Calculated properties

formula, space group, system, functional, remark, enthalpy with the R-3c phase taken as zero [meV atom⁻¹]
cubic CSe2, Pa-3, pressurized to 1 GPa, HSEsol, doubtful: it includes the strain energy of another functional's geometry, -3.780